When Y2Sc3Se5 (space group R-3m) is calculated with r2SCAN, the formation enthalpy is -1.88 eV/atom.

When MgRhIn (space group P42/mmc) is calculated with r2SCAN, the modulus of elasticity is 129 GPa.

We ran r2SCAN on PtHg4 (space group Im-3m) and found that its electrical resistivity at 300 K is 20.7 μΩ·cm.

We ran r2SCAN+U on Mg3VO4 (space group I4/mmm) and found that its calculated minimum direct energy gap is 2.38 eV.

We ran r2SCAN on Mg2Ti3C2O3 (space group R-3m) and found that its bulk modulus K is 208 GPa.

We ran r2SCAN on Si2C5 (space group Pna21) and found that its hydrostatic piezoelectric coefficient dh is 11.1 pC/N, its maximum shear piezoelectric coefficient is 40.4 pC/N and its largest squared coupling factor of the thickness-shear mode is 17.5 %.

We ran r2SCAN on Sc15Sb17S48 (space group P1) and found that its crystallographic density Dx is 3.87 g/cc, its formation energy ΔEcp relative to the most competing phases is 48 meV/atom and its atomization energy per atom is 4.21 eV/atom.

We ran r2SCAN+rVV10 on Pd2HfSe2S4 (space group P-3m1) and found that its volume per atom is 21.4 Å³/atom.